| crystal | space group | functional | max. long-lived d moment (PM state) [μ_B] | maximum instantaneous local moment of a d shell [μ_B] | quasiparticle mass enhancement |
|---|---|---|---|---|---|
| tetragonal Hf$_{2}$Mo | I4/mmm | PBEsol+DMFT | 0.147 | 1.722 | 1.046 |